{"formula": "α-Al2O3", "sg": "R-3c", "case": "P on Al's site, charge -2, C3 symmetry, atom: the defect's P, with 3 O as neighbours", "xc": "HSE06 at r2SCAN's lattice", "highest single-atom vibrational wavenumber with all other atoms frozen [1/cm]": 400}
{"formula": "4H-SiC", "case": "defect pair of a Sc substitutional on Si and the O interstitial, 4H polytype, charge 0, Cs symmetry, atom: the defect's O, with 1 C, 1 Si and 1 Sc as neighbours", "xc": "DFT (r2SCAN)", "highest single-atom vibrational wavenumber with all other atoms frozen [1/cm]": 959, "single-atom vibrational frequency along the axis of intermediate stiffness with all other atoms frozen [1/cm]": 597, "Einstein-oscillator wavenumber ν̃_E for one atom vibrating along its axis of smallest force constant in an otherwise rigid lattice [1/cm]": 237}